Calculated properties

cleavage of the CF2CF2CN–F bond in gas-phase C2F5CN, parent molecule: pentafluoropropionitrile | PBE0-D3(BJ)//ωB97X-D3(BJ) (remark: not checked against measurements) | bond dissociation energy at 0 K: 5.14 eV
reaction AlH2(acac)* → AlH(acac)* + H* on Al/Ni-terminated NiAl(110), acac: acetylacetonate | rev-vdW-DF2 (remark: this method puts whole depositions too far uphill) | ΔE_rxn (species adsorbed separately): -0.16 eV
fluorinated bixbyite In2O3(111), with 3.4 F per nm², reaction In* + 3 F* + 3 HCl(g) → In vacancy + InCl3(g) + 3 HF(g) at a top In atom (originally bonded to 3 O and 3 F), 1.78 nm² cell | r²SCAN+rVV10 (remark: this method missed its lab check on which materials etch) | overall reaction energy per atom removed: 4.80 eV
H-terminated Si(001)-(2×1) except at the reaction site, reaction SiH2Cl2(g) → SiHCl2* + H* (dissociative adsorption) at the two atoms of one dimer (bare Si and bare Si), 2.36 nm² cell | transition-state theory on r²SCAN+rVV10 (remark: this method missed its lab check on barriers) | log10 of the reaction rate per free site in s⁻¹ from the gas at 1 Torr and 400 °C: 2.5 | log10 of the reaction rate per free site in s⁻¹ from the gas at 1 Torr and 600 °C: 2.2 | log10 of the reaction rate per free site in s⁻¹ from the gas at 1 Torr and 800 °C: 2.1 | log10 of the reaction rate per free site in s⁻¹ from the gas at 1 Torr and 1000 °C: 2.1 | log10(k/s⁻¹) from the adsorbed state at 400 °C: 11.2 | log10(k/s⁻¹) from the adsorbed state at 600 °C: 11.4
N(CH3)2 transfer from Al(N(CH3)2)3F* to the Al-terminated Al3Ta(110) surface to give Al(N(CH3)2)2F* and N(CH3)2* | optB88-vdW//rev-vdW-DF2 (remark: the same calculation in rev-vdW-DF2 missed its lab check; the barrier may be too low, as DFT didn't follow the whole path) | energy barrier for the surface reaction from the adsorbed initial state: 0.32 eV
Cl substituting for Ru at the coincidence interface of RuAl(110) with N-terminated TiN(111), one solute atom per 1.64 nm², matched at 13:21 surface cells, rotated by 11.3°, TiN strained by 1.7% and -1.2% | DFT (r2SCAN) (remark: not checked against measurements; an idealized interface, with no sites tried inside the TiN) | segregation energy at the most stable site, relative to a substitutional site in bulk RuAl (negative = favorable segregation): -2.05 eV
alpha-quartz silicon(IV) oxide, vacancy–H complex (V(Si)–H(i)), charge 0, spin 1/2, about C1 symmetry, nucleus: Si with 4 O at 1.60 to 1.62 Å, 3.6 Å from the atom with the most spin | r²SCAN on HSE06 geometries | atomic spin population (Voronoi partitioning): 0.000 electrons
bare W(110) surface, reaction [C3H7O]* + HfCp(NMe2)3 → NMe2* + [C3H7O]Hf(C5H5)(NMe2)2 (HfCp(NMe2)3 = (cyclopentadienyl)tris(dimethylamido)hafnium) at a full inhibitor layer of isopropanol (bound by iPrOH → C3H7O* + ½ H2; 4.0 per nm²), less one molecule per cell,, 1.48 nm² cell | r²SCAN+rVV10 (remark: not checked against measurements; the top may be a constrained point on the way into the layer) | ΔE‡ relative to the separated reactants: 0.21 eV
the gas-phase dissociative electron attachment e⁻ + MoCp2H2 → MoCp2H⁻ + H | r²SCAN-D4//ωB97X-D3(BJ) (remark: not checked against measurements) | thermochemical threshold at 0 K: 2.16 eV
thiophene adsorbed on fluorinated α-Al2O3(0001), with 15.3 bridging F per nm², coverage 0.73 per nm², intact | r²SCAN+rVV10 | deformation energy of the substrate: 0.01 eV | molecular deformation energy on adsorption: 0.00 eV | adsorbate-surface interaction energy E_int at the adsorbed geometry: -0.36 eV | nonlocal correlation contribution to the adsorption energy (dispersion): -0.25 eV
bare Cu(111), CF3COOH adsorbed, 0.88 nm² cell | r²SCAN+rVV10 | energy change on adsorption of the intact molecule (negative if bound): -0.59 eV
the gas-phase dissociation MoCl5(NHtBu) → MoCl5 + NHtBu | r²SCAN-D4//ωB97X-D3(BJ) (remark: not checked against measurements; the neutral has a lower form) | bond dissociation energy at 0 K: 1.49 eV
B-ditantalum pentoxide [C2/c, #15], La atom occupying a Ta lattice site (La(Ta)) | r²SCAN with HSE06 band edges (remark: less sure for a partly filled d or f shell; the host's gap is unsure) | E(2+/0) - E_VBM: 1.15 eV | E_CBM - E(2+/0): 3.59 eV | E(0/2−) - E_VBM: 1.59 eV | E_CBM - E(0/2−): 3.15 eV
gas-phase reaction InH2(OMe) → InH + MeOH | CCSD(T)//PBE0-D3(BJ) (remark: not checked against measurements) | ΔH‡ (298 K), one step: 176.7 kJ mol⁻¹
wurtzite ZnO [P63mc], interstitial Cr | DD-RSH-CAM (remark: this charge state isn't settled) | d_min(Cr–O), q = +4: 1.74 angstrom | d_min(Cr–O), q = +3: 1.91 angstrom
reaction NbCp2* + H* → Nb(Cp)* + CpH* on Si-terminated NbSi2(10-12) | RPBE//rev-vdW-DF2 (remark: this method puts whole depositions too far uphill) | ΔE_rxn (species adsorbed separately): -1.44 eV
InAs (F-43m) with Cd on 1.56% of the In sites (2.8×10²⁰ cm⁻³), periodic array of neutral dopants, at the undoped r2SCAN+rVV10 lattice, no spin-orbit coupling | DFT (r2SCAN) (remark: not checked against measurements) | dopant scattering strength for holes 0.17 eV from the band edge at scattering vector 0.45 Å⁻¹, as rms matrix element times cell volume: 52 eV Å³
Mo(100) surface carrying 7.6 adsorbed nitrogen atoms per nm², with no termination before adsorption, 0.79 nm² cell | r²SCAN+rVV10 (remark: r2SCAN+rVV10's magnetism here may be an artefact) | number of severed backbonds in the slab cell: 0.0
aqueous reaction in which water splits the Si-N bond of SiH2(NH2)-NHSiH3 (a molecular model of polysilazane or H-rich nitride), 3 further explicit waters, in pure water, associative path | ωB97M-V/C-PCM//B3LYP-D4 (remark: this method missed its lab check; the change with temperature is unreliable; ωB97M-V's Si-N barriers are far below those from measured etch rates) | log₁₀(k_TST/s⁻¹) per bond (pure H₂O, 80 °C): -1.0 | log₁₀(k_TST/s⁻¹) per bond (pure H₂O, 160 °C): 0.0
gas-phase reaction Ti(OMe)4 + H2O → Ti(OH)(OMe)3 + MeOH | transition-state theory on ωB97M-V//PBE0-D3(BJ) (remark: not checked against measurements; the saddle lies below the separated products; the barrier from the reactants' complex may be much higher) | log10 of the effective first-order rate constant in s⁻¹ for 100 Pa of coreactant at 200 °C: 0.3 | log10 of the effective first-order rate constant in s⁻¹ for 100 Pa of coreactant at 300 °C: 0.7 | log10 of the effective first-order rate constant in s⁻¹ for 100 Pa of coreactant at 400 °C: 1.0
baddeleyite-type (P21/c) Hf0.5Zr0.5O2 with Si substituting 3.12% of the cations and uncompensated vacancies on 1.56% of the O sites, stress-free, one quasi-random Zr16Hf15SiO63 cell | r²SCAN+rVV10 | monoclinic angle: 99.1 deg | cell volume per cation: 34.42 Å^3
low-density non-crystalline InGaZnO4 (mass density 5.24 g/cm³), O atom (bonded to 2 Ga and 1 Zn; 3.98 Å from the defect) at an O vacancy (charge 0; the missing O was bonded to 1 In, 1 Ga and 2 Zn; nearest metals Ga at 1.5 Å, In at 1.9 Å, Zn at 2.4 Å, Zn at 2.5 Å and Zn at 3.6 Å) | DFT (r2SCAN) (remark: such values missed their lab check; a learned potential made the glass) | ¹⁷O quadrupole coupling constant (C_Q): 4.66 MHz | electric field gradient asymmetry parameter: 0.72
single Cu atom adsorbed on the (001) surface (Al/Cu termination) of C2/m-structured CuAl, ideal cut, lowest-energy termination, cell with β = 125° | RPBE (remark: the same calculation in r2SCAN missed its lab check on pure metals' adatoms) | migration barrier along [0-10]: 0.45 eV | diffusion activation energy Q = E_f + Em along [0-10], stoichiometric crystal at 300 °C: 1.28 eV | migration barrier along [0-10] relative to the lowest metastable state on the path: 0.45 eV | Em (⊥ [0-10]): 0.84 eV | activation energy for diffusion perpendicular to [0-10] (formation + migration), stoichiometric crystal at 300 °C: 1.67 eV | migration energy barrier Em across [0-10] with respect to the path's lowest metastable configuration: 0.84 eV
RP-phase Sr2TiO4, (001) film clamped to the lattice of LaNiO3, space group I4/mmm, the ideal Ruddlesden-Popper cell's axes a ≤ b | DFT (PBEsol) (remark: the same calculation in r2SCAN+rVV10 missed its lab check; r2SCAN+rVV10 missed a lab check of how strain shifts anatase's soft mode) | frequency of the a-polarised soft phonon: 164 cm-1 | frequency of the soft mode polarized along b: 164 cm-1 | soft phonon frequency for polarization along c: 210 cm-1 | relative weight of the soft mode in the phonon part of the permittivity (E ∥ a): 0.46 | fraction of the b-axis ionic permittivity due to the soft mode: 0.46 | relative weight of the soft mode in the phonon part of the permittivity (E ∥ c): 0.36